First-principles data

C diffusion along the coincidence interface of Ir(111) with two sheets of graphene, surface cell ratio 13:16, relative rotation 13.9°, residual graphene strain -0.5% / -0.5% by rev-vdW-DF2 (remark: the same calculation in r2SCAN missed its lab check; an idealized interface) → interstitial C migration energy along [-101] 0.89 eV, interstitial C migration energy along [1-21] 0.89 eV